ωB97M-V//ωB97X-D3(BJ) run on gaseous HOI, name: hypoiodous acid finished: I 5p share of the extra electron's orbital in the relaxed anion = 85 %, O 2p share of the extra electron's orbital in the relaxed anion = 11 %